DFT results

clean Mo(110), surface Mo atom (bonded to 10 Mo, and to O of the adsorbate; 0.2 Å above the adsorbate-free surface's top heavy atom; one of 3 alike) beside intact adsorbed Hf(OtBu)4, adsorbate coverage of 0.65 per nm² / r2SCAN+rVV10 / shortest bond length Mo-Mo 2.71 Å / longest bond length Mo-Mo 3.21 Å / bond length Mo-O (to the adsorbate) 2.16 Å